compound; case; functional; remark; mean chain tilt from the substrate normal [degrees]
clean (1̄11) surface of monoclinic HfO₂; ordered monolayer of the phosphonic acid C12H11O3P (R-PO(OH)2 → RPO3H* + H*, R = biphenyl-4-yl, H* on a surface anion), 4.58 molecules per square nanometre, with 2 in the computational cell; rev-vdW-DF2; "this kind of calculation missed its lab check; such tilts were far too large; a proton has passed between the heads, so the equation gives their average form"; 23.5